Formula & Symmetry & System & Functional & Hole deformation potential [eV] \\
\hline
Bi2Se3 & Pnma & - & strained cells' levels (r2SCAN, without spin-orbit coupling) & 1.9 \\
ZnCd2Te3 & Cc & - & strained cells' levels (r2SCAN, without spin-orbit coupling) & 2.1 \\
BiScS3 & R3c & - & strained cells' levels (r2SCAN, without spin-orbit coupling) & 0.3 \\
In2SiTe & I-42d & - & strained cells' levels (r2SCAN, without spin-orbit coupling) & 1.5 \\
BaSiN2 & Cmce & - & strained cells' levels (r2SCAN, without spin-orbit coupling) & 3.1 \\
GaZn2CuTe4 & I-42m & - & strained cells' levels (r2SCAN, without spin-orbit coupling) & 2.3 \\
Ba2AgInO4 & P4/mmm & - & strained cells' levels (r2SCAN, without spin-orbit coupling) & 3.4 \\
La2GeCl2 & R-3m & temperature: 900, bands: hse06, carriers: holes, doping: 19 & strained cells' levels (r2SCAN, without spin-orbit coupling) & 1.8 \\
CaLiN & Pnma & - & strained cells' levels (r2SCAN, without spin-orbit coupling) & 3.2 \\
LaGaTe2 & P21/m & - & strained cells' levels (r2SCAN, without spin-orbit coupling) & 1.5 \\
AcN & P6_3mc & - & strained cells' levels (r2SCAN, without spin-orbit coupling) & 0.9 \\
Ti2CaSrGe2O10 & P2_1 & - & strained cells' levels (r2SCAN, without spin-orbit coupling) & 1.1 \\
Ba3BO3As & P6_3/mmc & - & strained cells' levels (r2SCAN, without spin-orbit coupling) & 2.4 \\
Ni3Ca2O8 & C2/m & - & strained cells' levels (r2SCAN, without spin-orbit coupling) & 1.2 \\
Ag2CaTe2 & P-3m1 & - & strained cells' levels (r2SCAN, without spin-orbit coupling) & 1.7 \\
stannite CuZn2GaSe4 & I-42m & temperature: 600, bands: hse06, carriers: holes, doping: 19 & strained cells' levels (r2SCAN, without spin-orbit coupling) & 1.5 \\
Al2Cu2SeS3 & C2 & - & strained cells' levels (r2SCAN, without spin-orbit coupling) & 0.6 \\
CdI2-type HfSe2 & - & temperature: 600, bands: hse06, carriers: holes, doping: 19 & strained cells' levels (r2SCAN, without spin-orbit coupling) & 2.5 \\
In2Cu2SiS6 & Cc & - & strained cells' levels (r2SCAN, without spin-orbit coupling) & 1.0 \\
GeO & P2_12_12_1 & - & strained cells' levels (r2SCAN, without spin-orbit coupling) & 3.4 \\
GaAgGeS4 & P1 & - & strained cells' levels (r2SCAN, without spin-orbit coupling) & 1.9 \\
Si2TeS2 & Cc & - & strained cells' levels (r2SCAN, without spin-orbit coupling) & 1.9 \\
half-Heusler SnPdHf & - & - & strained cells' levels (r2SCAN, without spin-orbit coupling) & 2.1 \\
Ga2Mg2Te2S3 & P-3m1 & temperature: 600, bands: hse06, carriers: holes, doping: 19 & strained cells' levels (r2SCAN, without spin-orbit coupling) & 2.7 \\
WK2Se4 & Pnma & - & strained cells' levels (r2SCAN, without spin-orbit coupling) & 1.0 \\
BaSiP2 & C2/c & - & strained cells' levels (r2SCAN, without spin-orbit coupling) & 2.0 \\
HgMgSe2 & Pmn2_1 & - & strained cells' levels (r2SCAN, without spin-orbit coupling) & 1.6 \\
wurtzite LiCl & - & - & strained cells' levels (r2SCAN, without spin-orbit coupling) & 2.0 \\
CuGa3P2Se2 & P-4m2 & - & strained cells' levels (r2SCAN, without spin-orbit coupling) & 1.8 \\
olivine-type Ca2SiSe4 & - & - & strained cells' levels (r2SCAN, without spin-orbit coupling) & 1.3 \\
AlAg2BS4 & I-4 & - & strained cells' levels (r2SCAN, without spin-orbit coupling) & 1.6 \\
AlSe & P6_3/mmc & temperature: 600, bands: hse06, carriers: holes, doping: 19 & strained cells' levels (r2SCAN, without spin-orbit coupling) & 3.9 \\